Calculated properties

monoclinic NiAg$_{2}$CuO$_{4}$ (P2/m)
functional: r²SCAN
shortest distance from Ag to its first shell of neighbours: 2.068 Å
longest distance from Ag to its first shell of neighbours: 2.087 Å

rhombohedral EuNi$_{4}$Sb$_{2}$ (R-3m)
functional: MACE-MPA-0 (machine-learned potential)
elastic constant C11: 157.4 GPa
elastic constant C12: 65.44 GPa
elastic constant C13: 48.60 GPa
elastic constant C33: 116.3 GPa
elastic constant C44: 17.70 GPa

calcium carbide-III
functional: PBEsol+D3
remark: doubtful: it includes the strain energy of another functional's geometry
energy relative to the I4/mmm structure: -3.68 meV/atom

trigonal AlGaN$_{2}$ (P3m1)
functional: vdW-DF2
calculated smallest direct gap: 2.567 eV

trigonal Ni$_{5}$BiIn$_{9}$ (P31m)
functional: PET-OMat-S (machine-learned potential)
shear modulus (Hill average): 14.69 GPa
Young's modulus (Hill average): 41.13 GPa
elastic constant C11: 106.2 GPa
elastic constant C12: 57.72 GPa
elastic constant C13: 53.51 GPa
elastic constant C33: 81.47 GPa

CaCuFeGe2 (I-4m2), -2.4% biaxial strain in the (001) plane
functional: r²SCAN
remark: not the ground state; doubtful
volume: 17.0 Å³/atom

trigonal Ta$_{3}$TiC$_{2}$Ge$_{2}$ (P3m1)
functional: rMS-RPBEl
density of states within about 0.2 eV of the Fermi level: 0.435 states/eV per atom

monoclinic Sc$_{5}$Co (C2/m), +1% biaxial strain parallel to (001)
functional: r²SCAN
density of states within about 0.2 eV of the Fermi level: 1.202 states/eV per atom
energy relative to the unstrained cell: 1.561 meV/atom
mean in-plane stress, positive in tension: 1.290 GPa

trigonal Zn$_{4}$S$_{2}$SeTe (P3m1)
functional: PBEsol
remark: doubtful: the gap is so narrow that the bands may be inverted
mean electron mass: 0.12 m_e

Mg2Ni3O8 (C2/m)
functional: HSE06
energy of formation: -1.39 eV/atom

rhombohedral Ti$_{2}$GaAl$_{3}$ (R-3m)
functional: PET-MAD-S 1.6 (machine-learned potential)
elastic constant C44: 88.46 GPa
Poisson's ratio (Hill average): 0.170
longitudinal speed of sound in a polycrystal: 7.218 km/s
transverse speed of sound in a polycrystal: 4.554 km/s
elastic Debye temperature: 597.9 K

hexagonal titanium nitride (P-6m2)
functional: SevenNet-l3i5 (machine-learned potential)
elastic constant C44: 81.98 GPa
Poisson's ratio (Hill average): 0.255
longitudinal speed of sound in a polycrystal: 9.481 km/s
transverse speed of sound in a polycrystal: 5.437 km/s
elastic Debye temperature: 837.2 K
measured: TiN (Fm-3m): Poisson's ratio = 0.25, longitudinal speed of sound = 9.4 km/s (Brillouin scattering), transverse speed of sound = 5.72 km/s (Brillouin scattering); TiN (rock-salt (B1), Fm-3m): Debye temperature = 636 K